- spinel CdCr2S4 [Fd-3m], P substituting for S, 12.5% P: DFT-r2SCAN net spin magnetization integrated over the cell 11.02 μB, highest spin moment of any atom 3.055 μB
- SiGe [P63mc], Mn substituting for Si (site 1 of 3), 1 in 18: WC (remark: doubtful: the moment doesn't fit the electron count, so bands are partly filled on this k-mesh) net spin magnetization integrated over the cell 3.444 μB, highest spin moment of any atom 3.297 μB
- InGa2N2As [#156], V_Ga[0] center (next to 4 As), 48 atoms per supercell: DFT-r2SCAN (remark: doubtful) net spin magnetization integrated over the cell 0.333 μB, highest spin moment of any atom 0.051 μB
- InGa6P7 [#146], V_P[0] center (site 3 of 3), 28 atoms per supercell: TPSSh (remark: doubtful) net spin magnetization integrated over the cell 0.500 μB, highest spin moment of any atom 0.050 μB
- YFBr2, Te_Br center in a sheet, 1 out of 18: GAM net spin magnetization integrated over the cell 1 μB, highest spin moment of any atom 0.433 μB
- Y3AlO6 [#148], V_Al[0] center (site 1 of 2), 40 atoms per supercell: PBEsol+SOC net spin magnetization integrated over the cell 2.996 μB, highest spin moment of any atom 0.242 μB, largest orbital moment magnitude on any atom 0.007 μB
- ZrVO4 [#12], v_Zr[0] center, 36 atoms per supercell: DFT-r2SCAN net spin magnetization integrated over the cell 2 μB, highest spin moment of any atom 0.751 μB
- α-cristobalite germania [#92], Sc_Ge center, 1 out of 8: TM net spin magnetization integrated over the cell 1 μB, highest spin moment of any atom 0.382 μB
- SnI2O6F2 [#4], V_F[0] center (site 2 of 2), 44 atoms per supercell: rVV10 (remark: doubtful: the cell isn't fully relaxed) net spin magnetization integrated over the cell 0.998 μB, highest spin moment of any atom 0.130 μB
- CuP2O4H4 [P21/c], Si substituting for P, 25% Si: rVV10 net spin magnetization integrated over the cell 0.998 μB, highest spin moment of any atom 0.617 μB
- indium niobate [#13], Ga_Nb center, 1 out of 4: r²SCAN+D3(BJ)-ATM net spin magnetization integrated over the cell 2 μB, highest spin moment of any atom 0.763 μB
- Cu2CdGeTe4 [I-42m], Mn substituting for Cd, 1 in 5: DFT (LDA) (remark: doubtful: the moment doesn't fit the electron count, so bands are partly filled on this k-mesh) net spin magnetization integrated over the cell 4.739 μB, highest spin moment of any atom 4.476 μB
- aluminum oxide [#60], Pd_Al center, 1 out of 16: vdW-DF net spin magnetization integrated over the cell 1 μB, highest spin moment of any atom 0.545 μB
- SrPdBi2O6 [R3], Te substituting for Bi (site 2 of 2), 1 in 8: DFT-HSE06 net spin magnetization integrated over the cell 1 μB, highest spin moment of any atom 0.599 μB
- anatase titania, P_Ti center, 1 out of 10: DFT-r2SCAN (remark: doubtful) net spin magnetization integrated over the cell 0.181 μB, highest spin moment of any atom 0.041 μB
- MnHfF6 [Fm-3m], Nb substituting for Hf, 1 in 4: DFT-r2SCAN net spin magnetization integrated over the cell 21 μB, highest spin moment of any atom 4.445 μB
- LaCo2 [#227], Rh_Co center, 6.25% Rh doping: DFT-PBEsol net spin magnetization integrated over the cell 5.075 μB, highest spin moment of any atom 0.479 μB
- CaLa2CrO6 [#148], Cl_O center, 1 out of 18: DFT-HSE06 net spin magnetization integrated over the cell 7 μB, highest spin moment of any atom 2.479 μB
- sodium fluorotitanate [#162], S_F center, 1 out of 18: optB88-vdW net spin magnetization integrated over the cell 1 μB, highest spin moment of any atom 0.850 μB
- RaB2SnO6 [#148], B_i[0] center, 40 atoms per supercell: r²SCAN+D3(BJ)-ATM net spin magnetization integrated over the cell 1 μB, highest spin moment of any atom 0.566 μB
- InGa2TeSe2 [#156], Bi_Te center (site 2 of 2), 1 out of 8: rVV10 (remark: doubtful: the moment doesn't fit the electron count, so bands are partly filled on this k-mesh) net spin magnetization integrated over the cell 0.546 μB, highest spin moment of any atom 0.128 μB
- Mg2C3 [C2/m], Ag substituting for Mg, 1 in 24: DFT-r2SCAN net spin magnetization integrated over the cell 1 μB, highest spin moment of any atom 0.115 μB
- T′-La438, W_Ni center (site 1 of 2), 1 out of 6: DFT-HSE06 net spin magnetization integrated over the cell 8 μB
- NiCr2S4 [#141], Cd_Ni center, 1 out of 4: DFT-HSE06 (remark: doubtful) net spin magnetization integrated over the cell 18 μB, highest spin moment of any atom 2.959 μB
- Mg3VO4 [#13], Li_i[0] center, 32 atoms per supercell: BEEF-vdW (remark: doubtful) net spin magnetization integrated over the cell 0.102 μB, highest spin moment of any atom 2.599 μB
- tristrontium silicate [#130], Rb_Sr center (6-fold site), 1 out of 12: DFT-r2SCAN (remark: doubtful) net spin magnetization integrated over the cell 1 μB
- ordered GaTe0.5Se0.375S0.125 [#1], Pb_Ga center (site 3 of 8), 1 out of 16: r²SCAN+D3(BJ) (remark: doubtful: the moment doesn't fit the electron count, so bands are partly filled on this k-mesh) net spin magnetization integrated over the cell 0.781 μB, highest spin moment of any atom 0.127 μB
- pyrite-type magnesium peroxide, B_O center, 6.25% B doping: DFT-PBEsol net spin magnetization integrated over the cell 1 μB, highest spin moment of any atom 0.105 μB
- thortveitite-type indium germanate [#12], Fe_In center, 1 out of 8: DFT-r2SCAN net spin magnetization integrated over the cell 5 μB, highest spin moment of any atom 4.073 μB
- ordered AlP0.125As0.625Sb0.25 [#6], V_Sb[0] center (site 2 of 2), 64 atoms per supercell: optB88-vdW net spin magnetization integrated over the cell 1 μB, highest spin moment of any atom 0.113 μB
- Rb2KNbO4 [I-42m], Ba substituting for K, 1 in 4: DFT-PBEsol (remark: doubtful) net spin magnetization integrated over the cell 0.185 μB, highest spin moment of any atom 0.013 μB
- tricobalt tellurate [#146], Li_Co center (site 3 of 3), 1 out of 12: HSE12s (remark: not the ground state) net spin magnetization integrated over the cell 32 μB, highest spin moment of any atom 2.705 μB